DFT results

oxygen vacancy (V_O) close to the interface between amorphous HfO2 and amorphous In3GaZn2O8 (d = 2.5 Å from interface 1 into a-In3GaZn2O8, first shell 3 In / 1 Zn, EF = EV (a-In3GaZn2O8), μ ref. O2 molecule) was studied in HISS (remark: one site in one model; not checked against measurements), where its formation energy of the defect with charge q = +1 equals 1.04 eV and its formation energy of the defect with charge q = 0 equals 3.72 eV.